Calculated properties

HfTi₂S₅Se (P3m1) | PBE+D3(BJ) | ΔE_f -1.45 eV per atom
Zr₂VRu₃Si₃ (Amm2) | RPBE (remark: doubtful: it includes the strain energy of another functional's geometry) | ΔE_f -0.76 eV per atom
Mg5ZnO6 (R3) | PBE | ΔE_f -2.42 eV per atom
MnPtIn (P6₃/mmc) | PBEsol (remark: doubtful: it includes the strain energy of another functional's geometry) | ΔE_f -0.16 eV per atom